When trigonal MgCdZn8Se10 [P3m1] (-1.5% isotropic strain within the (10-10) plane) is calculated with GGA-PBEsol, the calculated Eg is 0.97 eV. We ran PBE+D4 on rhombohedral In3AlPSb3 [R3m] and found that its formation energy from the elements is -0.02 eV per atom. When a sheet of YBiTa2O4S4 is calculated with GGA-PBEsol (remark: doubtful), the CBM depth below vacuum is 3.26 eV. When monoclinic PbBi [C2/m] (-0.5% axial strain in the [100] direction) is calculated with GGA-PBEsol, the average DOS within approximately ±0.2 eV of the Fermi level is 0.544 states/eV per atom. When ScCu2PS2 [I4/mmm] (-3% uniaxial strain along [100], other dimensions held) is calculated with GGA-PBEsol, the calculated Eg is 0.00 eV. When monoclinic MoReS4 [Cm] (-0.5% isotropic strain within the (100) plane) is calculated with PBE+D3(BJ), the calculated Eg is 0.00 eV. We ran PBE+D3(BJ) on ZrTiS2Se2 [Pm] (+2.4% biaxial strain in the (100) plane) and found that its atomic volume is 21.9 Å³ per atom. When cubic Sn3SiC4 [P-43m] (-2.4% isotropic strain within the (001) plane) is calculated with optB86b-vdW, the strain energy is 13.91 meV per atom and the avg. in-plane stress (+ = tension) is -6.500 GPa. We ran GGA-PBE on orthorhombic Sn2Si3C2Ge3 [Imm2] and found that its formation energy from the elements is 0.43 eV per atom. When Sr2TiIrO6 [I4/m] is calculated with revPBE, the average DOS within approximately ±0.2 eV of the Fermi level is 0.465 states/eV per atom. We ran optB88-vdW on cubic hafnium oxysulfide [P2_13] and found that its polycrystalline shear modulus in the Voigt-Reuss-Hill approximation is 59.84 GPa, its VRH-averaged elastic modulus E is 158.2 GPa, its C11 is 225.1 GPa, its C12 is 108.9 GPa and its C44 is 61.04 GPa. When cubic LuIn3 [Pm-3m] is calculated with SCAN (remark: doubtful), the mean Fermi speed is 7.387 10⁵ m/s. When monoclinic In4GaP4As [Cm] (-2% isotropic strain within the (001) plane) is calculated with GGA-PBEsol, the distance from arsenic to the furthest atom in its first coordination sphere is 2.602 Å and the strain along the (001) plane normal is 1.986 %. When orthorhombic PdAg7 [Pmm2] is calculated with GGA-PBEsol, the average DOS within approximately ±0.2 eV of the Fermi level is 0.295 states/eV per atom. We ran r2SCAN meta-GGA on rhombohedral gallium monotelluride [R3m] (remark: doubtful: it includes the strain energy of another functional's geometry) and found that its energy relative to the P63/mmc phase is -0.05 meV per atom. We ran GGA-PBE on monoclinic Nb2AsP [Cm] and found that its average DOS within approximately ±0.4 eV of the Fermi level is 0.299 states/eV per atom. When a free-standing 2D crystal of Ga2SeS (-2% in-plane biaxial strain) is calculated with GGA-PBEsol, the mean distance to the closest neighbouring atom is 2.388 Å, the distance between the outermost atomic planes is 4.800 Å, the shortest Ga–neighbor distance in the first coordination shell is 2.349 Å and the distance from gallium to the furthest atom in its first coordination sphere is 2.442 Å. When tetragonal TaCrN2 [P4/mmm] (+4.5% isotropic strain within the (001) plane) is calculated with r2SCAN meta-GGA, the net spin moment is 0.77 μ_B/atom. When orthorhombic HfNbTi2O8 [Cmm2] is calculated with SevenNet-0 (machine-learned potential), the polycrystalline shear modulus in the Voigt-Reuss-Hill approximation is 80.42 GPa, the VRH-averaged elastic modulus E is 212.6 GPa, the Hill-averaged Poisson ratio is 0.322, the longitudinal sound speed in the polycrystalline material is 7.214 km s⁻¹, the vt (polycrystal) is 3.696 km s⁻¹ and the Debye temperature from elastic wave velocities is 543.9 K. We ran PBE+U on LiFeSi2O6 pyroxene [C2/c] and found that its net spin moment is 0.00 μ_B/atom. We ran GGA-PBE on orthorhombic Ni3Cu3Sn2 [Amm2] (+2.4% isotropic strain within the (100) plane) and found that its average DOS within approximately ±0.2 eV of the Fermi level is 0.578 states/eV per atom, its strain energy is 8.710 meV per atom and its avg. in-plane stress (+ = tension) is 4.181 GPa. We ran GGA-PBE on cubic Pd3ZnO4 [Pm-3n] and found that its average DOS within approximately ±0.4 eV of the Fermi level is 0.217 states/eV per atom, its polycrystalline shear modulus in the Voigt-Reuss-Hill approximation is 34.82 GPa, its VRH-averaged elastic modulus E is 97.90 GPa, its C11 is 258.9 GPa, its C12 is 129.8 GPa and its C44 is 22.44 GPa. When a free-standing 2D crystal of HfSnSe4 is calculated with r2SCAN meta-GGA, the frequency of the lowest Γ-point optical mode (negative values denote imaginary frequencies) is 36.38 cm⁻¹. When TlVCGe [R3m] is calculated with GGA-PBEsol, the hole conductivity effective mass (directional harmonic mean) is 1.208 mₑ. When monoclinic SnGe3Te4 [Pm] (+1% isotropic strain within the (001) plane) is calculated with rev-vdW-DF2, the atomic volume is 29.5 Å³ per atom. When rhombohedral PbCdSeTe [R3m] (-0.8% axial strain in the [0001] direction) is calculated with r2SCAN meta-GGA, the atomic volume is 28.6 Å³ per atom. We ran DFT-LDA on orthorhombic RuNbO4 [Cmmm] (remark: doubtful: it includes the strain energy of another functional's geometry) and found that its formation energy from the elements is -2.17 eV per atom. We ran GGA-PBEsol on theta-tantalum(III) nitride (remark: without LO-TO splitting) and found that its ω_max(Γ) is 554 cm⁻¹. When orthorhombic TiV2NbO8 [Cmm2] ([001]–[100] shear strain: +1.5%) is calculated with SevenNet-0 (machine-learned potential), the strain energy is -0.596 meV per atom and the τ_shear is 0.313 GPa. We ran RPBE on monoclinic Ni4B3 [C2/c] and found that its calculated Eg is 0.00 eV. We ran GGA-PBE on orthorhombic titanium orthosilicate [Cmmm] and found that its me* is 0.83 mₑ. We ran GFN1-xTB (tight binding) on rhombohedral HfV3N4 [R-3m] (remark: doubtful: it relaxed to a cell whose proportions differ from the given one's by over 8%) and found that its bulk modulus K is 187 GPa.